Compound & Case & Theory & Remark & Quadrupole coupling C_Q of ⁶⁷Zn [MHz] & Field-gradient asymmetry η \\
\hline
amorphous InGaZnO4 of low density (5.24 g/cm³) & Zn atom (with a share of the trapped electrons; neighbours O at 1.95, 1.99 and 2.03 Å; nearest metal Ga at 2.47 Å; 1.5 Å from the defect) at an O vacancy holding one H (charge -1; as H on metal; the missing O was bonded to 2 Ga and 1 Zn; nearest metals Zn at 1.5 Å, Ga at 1.7 Å, Ga at 2.1 Å, In at 3.3 Å and In at 3.8 Å) & r2SCAN meta-GGA & such values missed their lab check; a learned potential made the glass; metals trap two of the electrons, and in HSE06 such forms are almost never as stable as charge +1 & 9.0 & 0.58 \\